First-principles data

Formula & Symmetry & Case & Theory & Bulk modulus B_0 [GPa] \\
\hline
Ti2TaVGe2 & Immm & - & MACE-MPA-0 (machine-learned potential) & 149 \\
Ag2AuAl & P4/mmm & - & MACE-MPA-0 (machine-learned potential) & 90 \\
Au5 Ca1 Si2 & Immm & - & DFT (PBEsol) & 117 \\
Cd1 Hg4 Se1 Te4 & Imm2 & - & Stillinger-Weber (force field) & 44 \\
In1 K1 Se2 & R-3m & lattice fixed to that of AgInSe2 & SevenNet-l3i5 (machine-learned potential) & 91 \\
Ag1 Au1 Cu3 In1 & P-3m1 & P-3m1-type order, 100% pairs of dissimilar atoms & PET-OMat-S (machine-learned potential) & 111 \\
Fe7 Pb1 & I4/mmm & - & DFT (PBEsol) & 173 \\
Rb2 S4 Sr1 Zn2 & C2/m & - & SevenNet-0 (machine-learned potential) & 22 \\
Fe8 Mn1 Ni3 & Pmmm & lattice fixed to that of MnFe8Pd3 & SevenNet-0 (machine-learned potential) & 96 \\
F6 Fe1 Pt1 & R-3 & - & SevenNet-l3i5 (machine-learned potential) & 22 \\
Ge2 H7 N3 O2 & P-1 & - & rVV10 & 16 \\
WCu8 & I4/mmm & on the lattice of WNi8 & PET-OMat-S (machine-learned potential) & 251 \\